Calculated properties

[r2SCAN+rVV10//rev-vdW-DF2] Ir(111) with adsorbed O3 (remark: the same calculation in rev-vdW-DF2 missed its lab check; some starts fell apart, so it may be short-lived): E_ads (negative if bound) = -3.07 eV, formation energy relative to H2O(g) and H2(g) = 6.19 eV
[rev-vdW-DF2//r2SCAN+rVV10] β-Si3N4(0001) surface bearing 6.0 NH2 and 6.0 NH per nm², with adsorbed WCl6, molecular adsorbate, areal density 0.67 nm⁻² (remark: not checked against measurements; its spin isn't that in which it was relaxed; the gap nearly closes, so it's sensitive to the cell and method): adsorption energy E_ads (negative = exothermic) = -0.72 eV